* theta-Al2O3 (space group C2/m), pair made of a vacant oxygen site and hydrogen at an interstitial site: HSE06 E_bind ((Va_O-H_i)^{3+} from Va_O^{2+} + H_i^{+}, isolated defects minus complex) -0.61 eV, E_bind ((Va_O-H_i)^{-} from Va_O^{0} + H_i^{-}, isolated defects minus complex) 0.03 eV
* C9H6CrO3 (space group P2_1/m), small electron polaron: r2SCAN+rVV10 trapping energy 0.48 eV, trap level below the conduction band edge 1.79 eV, lattice distortion energy 1.31 eV
* Pd5Y3 (space group Cmcm), (1 1 1) facet, Pd-terminated, with YPd beneath: r2SCAN scalar surface stress ½ Tr f (positive if tensile) 1.9 N/m
* UK2O4 (space group I4/mmm), fluorine incorporated on the oxygen sublattice, 4e site at (0, 0, 0.15), most favorable growth conditions for the defect: r2SCAN with HSE06 band edges E_f(q = +1, EF = E_VBM) -1.85 eV, E_f(q = 0, EF = E_VBM) 0.51 eV
* BiBaBS4 (space group C2/m), nitrogen incorporated on the sulfur sublattice, 8j site at (0.14, 0.25, 0.57): r2SCAN with HSE06 band edges (remark: further charges may be stable) transition level ε(-/+) measured from the VBM 0.84 eV, transition level ε(-/+) measured down from the CBM 1.95 eV
* Cs2PoI6 (space group Fm-3m), (1 1 1) facet, CsI3-terminated, with Po beneath: r2SCAN+rVV10 vertical relaxation of surface cesium (negative towards the centre of the slab) -0.34 Å, vertical relaxation of surface iodine (negative towards the centre of the slab) 0.02 Å
* NbO2 (space group I41/a), (101) surface, ending in 2 O over 2 O and Nb: r2SCAN specific surface energy 1.43 J/m²
* PtZnSbO6 (space group P-31c), (0001) facet, terminated by half a plane of Zn, with 3 O beneath: r2SCAN specific surface energy 0.45 J/m²
* ZrCaGeO5 (space group P-1), vacant oxygen site, most favourable growth environment for this defect, position 2i, (x, y, z) = (0.07, 0.66, 0.87): r2SCAN with HSE06 band edges (remark: further charges may be stable) formation energy (EF = Eg/2) 1.15 eV
* MnCoNd2O6 (space group P2_1/c), (1 0 -1) facet, O-terminated, with O and O beneath, from the bulk band edges: r2SCAN+U (remark: 4f levels left out) E_vac − E_CBM 3.99 eV
* BeZnSe2 (space group P-4m2), (0 0 1) facet, terminated by half a plane of Be, with Se beneath, from the bulk band edges: HSE06 E_vac − E_CBM 2.51 eV
* Bi2Ba4O (space group I4mm), nitrogen incorporated on the oxygen sublattice: r2SCAN+rVV10 with HSE06 band edges acceptor ionization energy (-/0) 0.01 eV, transition level ε(-/0) measured down from the CBM 1.06 eV
* Zn5Te4S (space group Imm2), interstitial H, in the growth that favours it most: r2SCAN+rVV10 with HSE06 band edges formation energy (EF = Eg/2) 1.83 eV
* valentinite (Sb2O3), vacant oxygen site, Wyck. 4c, x/a = 0.25, y/b = 0.25, z/c = 0.02: r2SCAN with HSE06 band edges (remark: further charges may be stable) transition level ε(0/2+) measured from the VBM 2.03 eV, transition level ε(0/2+) measured down from the CBM 1.16 eV
* ordered MgTe0.5S0.5 (space group I-42d), (0 0 1) facet, terminated by half a plane of Mg, with TeS beneath: r2SCAN+rVV10 vertical relaxation of surface magnesium (negative towards the centre of the slab) -1.55 Å
* inverse spinel SnZn2O4 (space group Imma), zinc vacancy migration, ion charge: 2, path: the easiest: HSE06 on a learned potential's paths migration barrier 0.20 eV
* V3Si0.75Ga0.25 (space group Pm-3n), random alloy: r2SCAN enthalpy of mixing 5.3 meV per atom, mixing enthalpy interaction parameter 0.113 eV per shared site, net spin magnetic moment per atom 0.00 Bohr magnetons per atom, mass per unit volume 6.10 g cm⁻³, V/V_Vegard − 1 -0.5 %
* beta-Ga2O3 (space group C2/m), Pt on Ga's site, site 4i at 0.34 0 0.19: r2SCAN with HSE06 band edges (remark: further charges may be stable) N_unpaired (q = +2) 1, N_unpaired (q = +1) 0.00, N_unpaired (q = 0) 1
* Mg4MnO5 (space group C2/m), (31-2) surface, ending in Mg4MnO5 over Mg4MnO5, from the bulk band edges: HSE06 E_vac − E_CBM 0.18 eV
* NiNbTe5 (space group Cmcm), neutral vacant niobium site, Nb-rich growth conditions: r2SCAN+rVV10 unrelaxed formation energy E_f 4.66 eV, change in total magnetization 0.0 μB
* half-Heusler PdScSb, (1 1 1) facet, Sb-terminated, with Pd beneath, from the bulk band edges: r2SCAN E_vac − E_CBM 4.63 eV
* BaGa(BO3)F2 (space group P63/m), K on Ba's site: r2SCAN with HSE06 band edges (remark: further charges may be stable) acceptor ionization energy (-/0) 1.54 eV, transition level ε(-/0) measured down from the CBM 5.67 eV
* (Lu0.75Ho0.25)2Ge2O7 (space group P4_12_12), chemically disordered alloy: HSE06 (remark: 4f levels left out) computed electronic band gap 5.68 eV
* Rh3YO6 (space group Cmmm), (1 1 0) facet, terminated by 1.5 O (out of 2 O), with YRh beneath and, on the other side, terminated by 0.5 O (out of 2 O), with O, 2 Rh, O, 2 O and YRh beneath: r2SCAN average surface energy of the two slab faces 1.60 J/m², mean tensile surface stress τ (in-plane average) -0.3 N/m